{"formula": "SnSiC2", "sg": "P3m1", "xc": "LDA", "directionally averaged hole effective mass (harmonic mean) [mₑ]": 0.531}
{"formula": "In3AlO6", "sg": "R3", "case": "under biaxial strain of +2.4% in the (10-10) plane", "xc": "GGA-PBE", "remark": "doubtful", "directionally averaged hole effective mass (harmonic mean) [mₑ]": 1.535}
{"formula": "Sc2AlN3", "sg": "R3", "xc": "GGA-PBEsol", "directionally averaged hole effective mass (harmonic mean) [mₑ]": 0.450}
{"formula": "Li2BiNbO6", "sg": "R-3", "case": "under biaxial strain of +0.5% in the (0001) plane", "xc": "GGA-PBE", "remark": "doubtful", "directionally averaged hole effective mass (harmonic mean) [mₑ]": 2.266}
{"formula": "GeSSe", "sg": "P1", "xc": "PBE+D3(BJ)", "directionally averaged hole effective mass (harmonic mean) [mₑ]": 0.522}
{"formula": "MgCd3Zn3O7", "sg": "Cm", "case": "uniaxial [001] strain of +0.8%", "xc": "revPBE+D3", "remark": "doubtful", "directionally averaged hole effective mass (harmonic mean) [mₑ]": 0.381}
{"formula": "K2GeAs2", "sg": "Ibam", "xc": "GLLB-SC", "directionally averaged hole effective mass (harmonic mean) [mₑ]": 1.246}
{"formula": "W2MoO9", "sg": "Cmmm", "xc": "GGA-PBEsol", "remark": "doubtful: the gap is so narrow that the bands may be inverted", "directionally averaged hole effective mass (harmonic mean) [mₑ]": 1.845}
{"formula": "YInF6", "sg": "P4/mmm", "case": "under biaxial strain of -1.5% in the (110) plane", "xc": "r²SCAN", "remark": "doubtful", "directionally averaged hole effective mass (harmonic mean) [mₑ]": 3.434}
{"formula": "WMoS3Se", "sg": "Cm", "case": "under biaxial strain of +3% in the (100) plane", "xc": "LDA", "remark": "doubtful: the gap is so narrow that the bands may be inverted", "directionally averaged hole effective mass (harmonic mean) [mₑ]": 0.614}
{"formula": "GeSi2", "sg": "C2/m", "case": "+3% uniaxial strain along [100], other dimensions held", "xc": "r²SCAN", "directionally averaged hole effective mass (harmonic mean) [mₑ]": 0.183}
{"formula": "Sn3SSe5", "case": "freestanding sheet, strained +1% along both in-plane axes", "xc": "r²SCAN", "directionally averaged hole effective mass (harmonic mean) [mₑ]": 0.406, "strain energy per atom [meV/atom]": 2.275, "mean in-plane stress (σ_xx + σ_yy)/2 (negative in compression) [N/m]": 0.839}
{"formula": "Hf3ZrS5Se3", "sg": "Cm", "xc": "r2SCAN+D3(BJ)-ATM", "directionally averaged hole effective mass (harmonic mean) [mₑ]": 0.305}
{"formula": "CsRbGe2Br6", "sg": "P4/mmm", "xc": "PBE+D3(BJ)", "directionally averaged hole effective mass (harmonic mean) [mₑ]": 0.076}
{"formula": "YGaO3", "sg": "C2/m", "xc": "GGA-PBE", "remark": "doubtful", "directionally averaged hole effective mass (harmonic mean) [mₑ]": 1.957}
{"formula": "alpha-rhombohedral boron", "case": "sheared by +3.6% between the [1-100] and [0001] axes", "expt.": "unstrained B (β-rhombohedral, R-3m): hole mass = 1.8 m_e", "xc": "GGA-PBEsol", "directionally averaged hole effective mass (harmonic mean) [mₑ]": 0.278, "strain energy per atom [meV/atom]": 6.002, "τ_shear [GPa]": 7.470}